DFT results

formula	symmetry	system	method	density of states within about 0.4 eV of the Fermi level [states/eV per atom]
tetragonal AgPt2Mo	P4/mmm, tetragonal	Ag_Mo^× center, 32-atom cell	PBEsol	0.626